First-principles data

DFT-PBEsol predicts that randomly distributed F_Si substitutional defects in orthorhombic NiSi (nickel monosilicide) in Pnma (defect-to-lattice-site ratio 3.1:100, corresponding to 6% of the silicon positions) (remark: a cell changed shape, which a film might not allow) has a closest F···F contact of 2.54 Å, a smallest separation between any fluorine atom and its nearest silicon neighbour of 2.64 Å, a smallest separation between any fluorine atom and its nearest nickel neighbour of 2.01 Å, a closest Si···Si contact of 2.55 Å, a smallest separation between any silicon atom and its nearest nickel neighbour of 2.19 Å and a closest Ni···Ni contact of 2.55 Å.